DFT results

* IrCr₂AsO₈ [Cmmm, orthorhombic]: r²SCAN (remark: doubtful) net spin moment 0.3 μB per atom